Calculated properties

Formula, Space group, System, Theory, Result
rhombohedral IrWO₆, R-3, -, r2SCAN+U, mass per unit volume 7.57 g cm⁻³; decomposition energy (negative if stable) 97 meV/atom; density of states at the Fermi level 0.14 per eV per atom
monoclinic ScVWO₇, P2₁/c, -, r2SCAN+rVV10, mass per unit volume 5.18 g cm⁻³; decomposition energy (negative if stable) 36 meV/atom; atomization energy per atom 6.56 eV atom⁻¹
monoclinic LuAl₃O₆, C2/c, -, r²SCAN, mass per unit volume 5.58 g cm⁻³; decomposition energy (negative if stable) 48 meV/atom; atomization energy per atom 6.64 eV atom⁻¹
orthorhombic La₂NiSnS₆, Pmc2₁, -, r2SCAN+rVV10, mass per unit volume 5.06 g cm⁻³; decomposition energy (negative if stable) 60 meV/atom; atomization energy per atom 5.03 eV atom⁻¹; density of states at the Fermi level 0.10 per eV per atom
triclinic Sc₃MoN₅, P-1, no spin, r²SCAN, mass per unit volume 4.86 g cm⁻³; atomization energy per atom 6.17 eV atom⁻¹; density of states at the Fermi level 0.041 per eV per atom
hexagonal Re₃OsN, P6₃mc, -, r²SCAN, mass per unit volume 20.11 g cm⁻³; decomposition energy (negative if stable) 12 meV/atom; atomization energy per atom 7.19 eV atom⁻¹; density of states at the Fermi level 0.36 per eV per atom
monoclinic BiInO₄, P2₁/c, -, r²SCAN, mass per unit volume 8.01 g cm⁻³; decomposition energy (negative if stable) 23 meV/atom; atomization energy per atom 3.98 eV atom⁻¹
monoclinic Zn₂AlPN₄, Pc, -, r2SCAN+rVV10, mass per unit volume 4.91 g cm⁻³; atomization energy per atom 4.65 eV atom⁻¹
orthorhombic Sr₂ZnCoO₄, Pmc2₁, -, r2SCAN+U, mass per unit volume 5.12 g cm⁻³; decomposition energy (negative if stable) 111 meV/atom
orthorhombic Ca₃Hf₂Ge, Pmmn, -, r²SCAN, mass per unit volume 5.00 g cm⁻³; decomposition energy (negative if stable) 67 meV/atom; atomization energy per atom 4.10 eV atom⁻¹; density of states at the Fermi level 0.65 per eV per atom
monoclinic Na₃TbHfO₅, C2/c, -, r²SCAN, mass per unit volume 6.27 g cm⁻³; decomposition energy (negative if stable) 15 meV/atom
orthorhombic La₂GeTe₄, Pbam, -, r2SCAN+rVV10, mass per unit volume 6.11 g cm⁻³; decomposition energy (negative if stable) 131 meV/atom; atomization energy per atom 4.49 eV atom⁻¹
orthorhombic V₂MoSe₆, Cmcm, -, r2SCAN+rVV10, mass per unit volume 6.02 g cm⁻³; decomposition energy (negative if stable) 50 meV/atom; atomization energy per atom 4.34 eV atom⁻¹; density of states at the Fermi level 0.20 per eV per atom
tetragonal MnAl₂Sn, P4/nmm, -, r²SCAN, mass per unit volume 5.22 g cm⁻³; decomposition energy (negative if stable) 60 meV/atom; atomization energy per atom 3.56 eV atom⁻¹; density of states at the Fermi level 0.36 per eV per atom
monoclinic Li₃BaHoO₄, C2/m, -, r²SCAN, mass per unit volume 5.88 g cm⁻³; decomposition energy (negative if stable) 52 meV/atom
NiSc2O5, C2/m, -, r2SCAN+U, mass per unit volume 4.21 g cm⁻³; decomposition energy (negative if stable) 282 meV/atom
triclinic RhMo₂Te₄, P-1, -, HSE06+D3, mass per unit volume 8.36 g cm⁻³
tetragonal Hf₂Nb₂Fe₄Ge₃Si₄, I4/mmm, -, r²SCAN, mass per unit volume 8.55 g cm⁻³; decomposition energy (negative if stable) 28 meV/atom; atomization energy per atom 5.45 eV atom⁻¹; density of states at the Fermi level 0.48 per eV per atom
PdNbO4, P2/c, -, r²SCAN, mass per unit volume 6.26 g cm⁻³; decomposition energy (negative if stable) 84 meV/atom; atomization energy per atom 5.46 eV atom⁻¹
monoclinic Bi₂PN, C2, -, r2SCAN+rVV10, mass per unit volume 7.43 g cm⁻³; decomposition energy (negative if stable) 88 meV/atom; atomization energy per atom 3.46 eV atom⁻¹; density of states at the Fermi level 0.11 per eV per atom
orthorhombic CoRh₂, Immm, -, r²SCAN, mass per unit volume 11.10 g cm⁻³; decomposition energy (negative if stable) 81 meV/atom; atomization energy per atom 5.14 eV atom⁻¹; density of states at the Fermi level 1.16 per eV per atom
Y2ZnNiSe5, P-4m2, -, r2SCAN+rVV10, mass per unit volume 5.56 g cm⁻³; decomposition energy (negative if stable) 62 meV/atom; atomization energy per atom 4.62 eV atom⁻¹; density of states at the Fermi level 0.21 per eV per atom
MgSiAs2, P3m1, -, r2SCAN+rVV10, mass per unit volume 3.77 g cm⁻³; decomposition energy (negative if stable) 256 meV/atom; atomization energy per atom 3.34 eV atom⁻¹; density of states at the Fermi level 0.28 per eV per atom
monoclinic AlRuO₄, P2/c, -, r2SCAN+U, mass per unit volume 5.51 g cm⁻³; decomposition energy (negative if stable) 39 meV/atom